First-principles data

We ran LAK on r2SCAN geometries on an O atom (bonded to 1 Ga and 3 Zn; 3.86 Å from the defect) at an O vacancy (charge 0; the missing O was bonded to 1 Ga and 3 Zn; nearest metals Zn at 1.4 Å, Zn at 1.8 Å, Zn at 1.8 Å, Ga at 3.2 Å and Zn at 3.2 Å) in amorphous Ga-Zn oxide (Ga:Zn = 1:2) (remark: such values missed their lab check; a learned potential made the glass; includes a lasting rearrangement of the glass) and found that its quadrupole coupling C_Q of ¹⁷O is 1.20 MHz.
When the reaction PH3(g) + Cl* → PH2* + HCl(g) (exchange with a surface group; the molecule's H atom bonds to the surface group's Cl atom, and the rest of the molecule stays on the surface) at a surface Ga atom on mixed-dimer GaP(001)-(2×4) surface, otherwise clean (a neighbouring P is H-terminated, 2.36 nm² supercell) is calculated with HSE06-D3(BJ)//r2SCAN+rVV10 (remark: not checked against measurements; a lower path may exist; the barrier may be largely the molecule's release from another site), the activation barrier (from the adsorbed state) is 1.27 eV, the transition-state energy (relative to the separated reactants) is 0.43 eV, the reverse barrier (from the adsorbed products) is 0.16 eV and the overall barrier (largest rise from any state to a later one, desorption included) is 1.39 eV.
We ran rev-vdW-DF2 with HSE06 band edges on an Au dopant on a Bi site in BiSbTe3 [#10] (ordered structure, atoms exchanged with the bulk elements) (remark: an unsure finite-size correction; not checked against measurements) and found that its formation energy with Fermi level in mid gap is 0.83 eV and its most stable charge with Fermi level in mid gap is -2 e.
We ran r2SCAN on an O vacancy near the interface of amorphous ZrO2 on amorphous Al2O3 (1.9 Å into the amorphous Al2O3 from interface 1, total charge +2, reaction: H in the O vacancy + H on a nearby anion → the vacancy + H2) (remark: one path at one site in one model; an end point may not be fully relaxed; the products have a lower arrangement; not checked against measurements) and found that its reverse barrier is 0.08 eV.
We ran rev-vdW-DF2 on the reaction HI* + O* → OH* + I* on Al/Cu-terminated θ-CuAl2(101) (remark: not checked against measurements) and found that its reaction energy (each species adsorbed separately) is -0.97 eV.
When a slab model of the antipolar orthorhombic Pbca ZrO2 (201) surface (free-standing, 12 cation layers) (indexing cell: 10.1 × 5.3 × 5.1 Å, adsorbates: none) is calculated with r2SCAN+rVV10 (remark: not checked against measurements), the mean bond length in cation layer 1 (counted from the surface, mean of both faces) is 2.062 Å, the mean bond length in cation layer 2 (counted from the surface, mean of both faces) is 2.150 Å, the mean bond length in cation layer 3 (counted from the surface, mean of both faces) is 2.167 Å, the mean bond length in cation layer 4 (counted from the surface, mean of both faces) is 2.151 Å, the mean bond length in cation layer 5 (counted from the surface, mean of both faces) is 2.150 Å and the mean bond length in cation layer 6 (counted from the surface, mean of both faces) is 2.151 Å.
We ran harmonic transition-state theory on r2SCAN+rVV10//rev-vdW-DF2 on the reaction Hf(CH3O)(MeCp)2(CH3)* → Hf(CH3O)(MeCp)(CH3)* + (MeCp)* on Hf/N-terminated HfN(100) (remark: the same calculation in rev-vdW-DF2 missed its lab check on barriers; only an estimate, as no saddle converged) and found that its log10 of the forward rate constant in s⁻¹ (200 °C) is 9.9, its log10 of the forward rate constant in s⁻¹ (300 °C) is 10.5, its log10 of the forward rate constant in s⁻¹ (400 °C) is 10.9, its log10 of the backward rate constant in s⁻¹ (300 °C, per site at unit coverages) is 0.5 and its log10 of the reaction probability per collision from the gas (300 °C) is 0.0.
We ran r2SCAN+rVV10 on single Hf atom on free-standing ML 1H-WSe2 with a pair of nearest-neighbour vacant Se columns (remark: not checked against measurements; leaving the opening costs more; at its deepest site the atom has taken the place of one W, which it pushed off) and found that its barrier to pass through the sheet from its deepest site is 1.41 eV.
When the reaction OH* + tBuOH → OtBu* + H2O (surface group's replacement) on hydroxylated bixbyite In2O3(111), OH_br density = 3.4 nm⁻² (br = bridging) (1.78 nm² supercell) is calculated with r2SCAN+rVV10 (remark: not checked against measurements; the barrier may be largely the molecule's release from another site; the product isn't quite the equation's), the activation barrier (from the adsorbed state) is 0.30 eV, the transition-state energy (relative to the separated reactants) is -1.05 eV, the reverse barrier (from the adsorbed products) is 0.00 eV and the overall barrier (largest rise from any state to a later one, desorption included) is 1.02 eV.
When the reaction Si-O + H2 → Si-H + H-O of one molecule with one Si-O bond in a-Si4O5N2 (typical-bond average, N = 3) is calculated with r2SCAN+rVV10 (remark: this method missed its lab check on reaction energies; a learned potential made the glass; at some sites the attacked bond doesn't fully break), the reaction energy (from the free gas and the empty glass, negative if favourable) is 2.04 eV.
We ran HSE06 on Si-for-S substitution in a freestanding 1T-phase ZrS2 monolayer (remark: depends on the cell's size; not checked against measurements) and found that its formation energy when neutral (from diamond-structure Si and α-S) is 4.77 eV.
We ran HSE06 on a complex of a Mg dopant on an Al site and a Mg dopant on an Al site in wurtzite AlN (charge 0, spin 1, about Cs symmetry, nucleus: Al with 4 N at 1.87 to 1.91 Å, 2.93 Å from the atom with the most spin) (remark: the isotropic part lacks core polarization) and found that its isotropic ²⁷Al hyperfine coupling a is -11.1 MHz and its axial ²⁷Al hyperfine coupling b (A∥ = a + 2b) is 0.54 MHz.
When interstitial hydrogen near the interface between amorphous HfO2 and monolayer WS2 (at a depth of 0.4 Å inside the single-layer WS2 measured from interface 2, with 1 O bond(s) in the +1 charge state and 1 Hf bond(s) in the -1 charge state) is calculated with HSE06+D3(BJ) (remark: one site in one model; one charge is only metastable; this method missed its lab check), the transition level above valence band of monolayer WS2 (+1/0) is 4.25 eV, the transition level below conduction band of monolayer WS2 (+1/0) is -2.19 eV, the transition level above valence band of amorphous HfO2 (+1/0) is 5.60 eV, the transition level below conduction band of amorphous HfO2 (+1/0) is -0.05 eV, the transition level above valence band of monolayer WS2 (+1/-1) is 2.72 eV and the transition level below conduction band of monolayer WS2 (+1/-1) is -0.65 eV.
When a Zn atom (bonded to 3 O; to 4 O without the defect; 2.06 Å from the defect) at an O vacancy (charge 0; the missing O was bonded to 1 In, 2 Ga and 1 Zn; nearest metals In at 1.6 Å, Ga at 2.0 Å, Zn at 2.1 Å, Ga at 2.2 Å and Zn at 3.6 Å) in amorphous InGaZnO_x (In/Ga/Zn molar ratio 1/3/2) is calculated with r2SCAN (remark: such values missed their lab check; a learned potential made the glass), the quadrupole coupling C_Q of ⁶⁷Zn is 28.8 MHz and the field-gradient asymmetry η is 0.58.
We ran harmonic transition-state theory on optB88-vdW//rev-vdW-DF2 on the Al(CH3)2Cl + RuF5 → Al(CH3)2ClF + RuF4 reaction with all species adsorbed on Al/Ru-terminated RuAl(110) (remark: the same calculation in rev-vdW-DF2 missed its lab check on barriers; an adsorbate has partly split; the path may rise further; only an estimate, as no saddle converged; further bonds break past the saddle) and found that its log10 of the backward rate constant in s⁻¹ (300 °C, per site at unit coverages) is -1.1.
We ran ωB97M-V/SMD//B3LYP-D4 on the aqueous cleavage of the Si-H bond of Si(SiH3)3-H (a cluster model of silicon) by F⁻ (no further explicit waters, etchant at 1 mol/L, associative path) (remark: this method missed its lab check; no saddle was found, so a constrained structure stands in for it; with so few waters the separated reactants lie too high, so the etchant seems too reactive) and found that its electronic energy of the second transition state relative to the separated reactants (Si-H breaks) is 53.7 kJ/mol.
We ran PBEsol ΔSCF on r2SCAN+rVV10 geometries on an O atom (bonded to C and Si; one of 2 alike) of intact adsorbed (3-aminopropyl)triethoxysilane on a-Al2O3 functionalized with OH at 7.2 groups/nm² (surface concentration Γ = 0.45 nm⁻²) (remark: not checked against measurements; one small patch, and a learned potential made the glass; the surface is metastable, as it has a lower form) and found that its core-level O 1s binding-energy shift (relative to O bonded to C and Si in gaseous APTES) is -0.04 eV.
We ran rev-vdW-DF2 on CH3N* → CH2N* + H* on Pt(111) (remark: not checked against measurements) and found that its reaction energy (each species adsorbed separately) is 0.22 eV.
When a complex of a Ba dopant on a Hf site and a S dopant on an O site in monoclinic HfO2 (charge -1, spin 1/2, on the O site with 3 Hf at a mean 2.08 Å, about C1 symmetry, nucleus: Hf with 6 O at 2.00 to 2.22 Å and 1 S at 2.51 Å, 2.51 Å from the atom with the most spin) is calculated with PBEsol on HSE06 geometries (remark: this charge is never the stable one; the isotropic part lacks core polarization), the isotropic ¹⁷⁷Hf hyperfine coupling a is -6.84 MHz and the axial ¹⁷⁷Hf hyperfine coupling b (A∥ = a + 2b) is 0.81 MHz.
When the WF6 + bare rutile GeO2(110) system (molecular adsorption, coverage 0.93 nm⁻²) is calculated with r2SCAN+rVV10 (remark: partly dissociated, with a bond stretched by over 18%), the net Bader charge on the adsorbate is -0.16 e and the vacuum level shift on adsorption is 0.29 eV.
When a complex of a substitutional P atom and a substitutional Sb atom in Ge-I (total spin moment of 0 μB in the +2 charge state and 1 μB in the +1 charge state) is calculated with HSE06 (remark: one charge is never the lowest (negative U); the pair isn't bound at some charges; from an extrapolated curve; such values missed their lab check), the relaxation energy (charge +1, from the geometry of charge +2) is 0.16 eV and the Huang Rhys factor (charge +1, from the geometry of charge +2) is 11.
When the reaction Co(acac)3* → Co(acac)2* + acac* on Co/Si-terminated CoSi(100) precovered with 5.1 Cl per nm² (1.56 nm² cell, acac: acetylacetonate) is calculated with rev-vdW-DF2 (remark: this method missed its lab check on clean surfaces' barriers; only an estimate, as no saddle converged), the activation barrier from the adsorbed reactant is 1.38 eV and the energy of the transition state relative to the gas-phase reactant is 0.69 eV.
When the aqueous cleavage of the As-O bond of As(OH)2-OAs(OH)2 (a cluster model of the native oxide of a III-V compound of As) by OH⁻ (3 further explicit waters, etchant at 1 mol/L, associative path) is calculated with LC-ωPBE-D3(BJ)/SMD//B3LYP-D4 (remark: this method missed its lab check; no saddle was found, so a constrained structure stands in for it; in ωB97M-V/SMD it lies below a neighboring minimum, so is no barrier from that side), the Gibbs energy of the second transition state relative to the separated reactants (As-O breaks, 25 °C) is 38.6 kJ/mol.
We ran RPBE//rev-vdW-DF2 on CNH2 adsorbed on Al-terminated NiAl(100) (remark: the same calculation in rev-vdW-DF2 missed its lab check) and found that its formation energy (against CH4(g), NH3(g) and H2(g)) is 2.10 eV.
When substitutional W at the Σ5(310)[001] symmetric tilt grain boundary in fcc Cu (GB coverage of one W atom per 0.20 nm², uniaxial strain along the GB normal at 0 K with no lateral strain, 40-site bicrystal supercell, shortest dimension 3.6 Å, 12 Å between GBs, zero strain at the solute-free bicrystal length, positive in tension) is calculated with PBEsol, the normal stress (at 0% strain) is 0.0 GPa, the normal stress (at 3% strain) is 5.9 GPa, the normal stress (at 6% strain) is 10.8 GPa, the normal stress (at 9% strain) is 14.8 GPa, the normal stress (at 12% strain) is 17.9 GPa and the normal stress (at 15% strain) is 20.3 GPa.
When a surface Si atom (bonded to 3 Si, and to C of the adsorbate; 1.2 Å below the adsorbate-free surface's top heavy atom) beside reacted acetic acid (inserted into a surface Si-Si bond) on bare 2×2 adatom–rest-atom reconstructed (111) face of Si (surface concentration Γ = 0.65 nm⁻²) is calculated with HSE06 ΔSCF on r2SCAN+rVV10 geometries (remark: the real surface's full reconstruction is left out; other products may be lower), the core-level Si 2p3/2 binding energy (from the vacuum level of the adsorbate-free surface, calibrated to one measured line) is 104.25 eV and the core-level Si 2p3/2 binding-energy shift (relative to the substrate's own line) is 0.15 eV.
When Mo diffusion along the coincidence interface of Ru(0001) with N-terminated TiN(111) (matched at 16:13 surface cells, rotated by 13.9°, TiN strained by 0.3% and 0.3%) is calculated with PBEsol (remark: the same calculation in r2SCAN missed its lab check; an idealized interface), the activation energy including any defect formation (along [2-1-10]) is 4.00 eV, the activation energy including any defect formation (along [01-10]) is 4.00 eV, the activation energy in the easiest direction minus the bulk's is -1.55 eV and the activation energy in the easiest direction minus the bulk's, plus the segregation energy is -2.72 eV.
When a complex of a C dopant on a B site and a Mg dopant on a B site in BN [#216] (charge -1, spin 1/2, about C1 symmetry, nucleus: B with 4 N at 1.56 to 1.57 Å, 2.35 Å from the atom with the most spin) is calculated with HSE06 (remark: this charge is never the stable one), the quadrupole coupling eQVzz/h of ¹¹B is -0.18 MHz, the net spin on the atom (in its Voronoi cell) is 0.018 electrons, the net s spin on the atom (in its PAW sphere) is 0.003 electrons and the net p spin on the atom (in its PAW sphere) is 0.006 electrons.
We ran r2SCAN on HSE06 geometries on Zr on La's site next to a vacancy of O in hexagonal La2O3 [P-3m1] (charge 0, spin 1/2, on the O site with 4 La at a mean 2.39 Å, about Cs symmetry, nucleus: La with 6 O at 2.34 to 2.78 Å, 3.76 Å from the atom with the most spin) (remark: hardly checked against measurements for such a metal; this charge is never the stable one; the orbital term is left out, and may be large; the isotropic part lacks core polarization) and found that its isotropic ¹³⁹La hyperfine coupling a is 130 MHz and its axial ¹³⁹La hyperfine coupling b (A∥ = a + 2b) is 13.4 MHz.
When the reaction ScCl3* → ScCl2* + Cl* on Al/Sc-terminated Al3Sc(111) precovered with 3.4 CH3CH(CH2)CH3 per nm² (1.16 nm² cell) is calculated with harmonic transition-state theory on rev-vdW-DF2 (remark: this method missed its lab check on clean surfaces' barriers; the saddle has no imaginary mode on a rigid slab; the layer rearranges into a higher form than its reference, and a lower one may exist; may be too fast, as any rise to the separated fragments isn't counted), the log10 of the reaction probability per collision from the gas (300 °C, if the layer doesn't block it) is 0.0.
We ran rev-vdW-DF2 on solid Lu(C8H17N2)3 (C8H17N2 has SMILES CC[N-]C(C)=NC(C)(C)C) (P21/c molecular solid, 4 f.u. in each primitive cell, hypothetical packing borrowed from the analogous gadolinium compound) and found that its mean Lu-N bond length is 2.313 Å, its shortest intermolecular H-H contact is 2.05 Å, its shortest intermolecular C-H contact is 2.77 Å and its shortest intermolecular N-H contact is 2.82 Å.
When an O atom (neighbours Ga at 1.85 Å (which has 4 O), Zn at 1.92 Å (5 O), In at 2.04 Å (5 O); 3.28 Å from the defect) at an O vacancy (charge 0; the missing O was bonded to 1 In, 1 Ga and 2 Zn; nearest metals Ga at 1.6 Å, In at 1.6 Å, Zn at 2.7 Å, Zn at 2.9 Å and Ga at 3.1 Å) in amorphous InGaZnO_x (In/Ga/Zn molar ratio 1/1/2) is calculated with r2SCAN with a full core hole (remark: such values missed their lab check; a learned potential made the glass), the shift of the onset of the O K-edge absorption (relative to the same atom without the defect) is -0.11 eV and the shift of the centroid of the O K-edge absorption (relative to the same atom without the defect) is 0.37 eV.